r2SCAN+rVV10 predicts that the (001) facet of In2KPTe2 [P-4m2] has a VBM depth below vacuum of 2.51 eV. r2SCAN gives the (010) surface of SnGeSi2 [I212121] a VBM depth below vacuum of 5.02 eV. r2SCAN gives the (110) facet of ZnSiN2 [I-42d] a VBM depth below vacuum of 6.08 eV. r2SCAN+rVV10 gives the (001) facet of CdHg2MgSe4 [I-42m] a VBM depth below vacuum of 5.92 eV. r2SCAN+rVV10 gives the (001) facet of Ge5P12Se5 [P21/m] a VBM depth below vacuum of 5.54 eV. r2SCAN gives the (100) facet of AuCsSi2Br6 [Pa-3] a VBM depth below vacuum of 6.38 eV. r2SCAN gives the (0001) surface of TbBiO3 [R-3] (remark: 4f levels left out) a VBM depth below vacuum of 4.07 eV. r2SCAN gives the (010) surface of Ca3Bi2O6 [P21/c] a VBM depth below vacuum of 5.03 eV. r2SCAN+rVV10 predicts that the (11-20) facet of GaSi4As [P63mc] has a VBM depth below vacuum of 5.20 eV. r2SCAN gives the (11-20) facet of MgSi12C12 [P3m1] a VBM depth below vacuum of 5.15 eV. r2SCAN predicts that the (101) surface of In2Ga2AsP3 [C2] has a VBM depth below vacuum of 5.42 eV. r2SCAN gives the (010) surface of Cs3TaNb2O6F6 [Pc] a VBM depth below vacuum of 4.24 eV. r2SCAN+rVV10 gives the (110) facet of CsAsS [C2/m] a VBM depth below vacuum of 3.54 eV. r2SCAN+rVV10 predicts that the (0001) surface of SiF [P-3m1] has a VBM depth below vacuum of 6.52 eV.